Computed values

Ag3RuCl6 (space group P-1, no. 2) by r²SCAN+rVV10 -> density 4.88 g/cm³, energy above competing phases 49 meV/atom, cohesive energy 3.09 eV/atom
SrCaAu$_2$As$_2$ (space group No. 58) by r2SCAN -> density 7.87 g/cm³, energy above competing phases 10 meV/atom, cohesive energy 3.76 eV/atom, states at Fermi level 0.03 per eV per atom
GdInO$_2$ (space group No. 15) by r2SCAN -> formation energy -2.35 eV/atom
Ti$_9$N (space group No. 65) by r2SCAN -> bulk modulus 119 GPa
AlTaO4 (space group Pbcn) by G0W0@r²SCAN -> least direct gap by G0W0 from r2SCAN 5.64 eV, excess of the least direct gap over the band gap by G0W0 from r2SCAN 0.14 eV
trivanadium pentoxide (space group No. 2) by r²SCAN+U -> density 4.69 g/cm³, energy above competing phases -10 meV/atom; vs experiment: V3O5 (Magnéli phase, P2/c): density = 4.76 g/cm³
FePd2Se2 (space group Ibam) by OFR2 -> density 9.00 g/cm³, states at Fermi level 0.22 per eV per atom
BeMnSiO$_4$(OH) (space group No. 14) by r2SCAN -> shear modulus 71 GPa, Young's modulus 177 GPa
MnPdSb$_6$ (space group No. 201) by r²SCAN+rVV10 -> net magnetic moment 0.00 μB/atom
AgScMoO$_5$ (space group No. 194) by r2SCAN -> net magnetic moment 0.00 μB/atom
ZrRuP2 (space group Pnma) by r²SCAN+rVV10 -> volume 15.8 Å³/atom
(001) FeCo$_3$ surface (space group No. 71), same facet, different termination by r2SCAN -> surface energy 2.55 J/m2
(0001) Na$_2$MgPb surface (space group No. 194) by r2SCAN -> work function 2.14 eV
Be5SiP2 (space group I-4m2) by r²SCAN+rVV10 -> volume 12.8 Å³/atom
CuBi$_3$ (space group No. 14) by r²SCAN+rVV10 -> volume 29.4 Å³/atom
Ba$_2$Sc$_2$Se$_5$ (space group No. 12) by r2SCAN -> calculated band gap 1.11 eV